{"formula": "rhombohedral Hf2IrAgSn2", "sg": "R3m, rhombohedral", "case": "vanadium-on-hafnium substitution (4-fold site), sublattice concentration 1/8", "xc": "LDA", "a [angstrom]": 4.440, "c [angstrom]": 21.68, "mean dopant-site bond length (CN = 4) [angstrom]": 2.657, "volumetric strain based on volume per atom [%]": -0.892}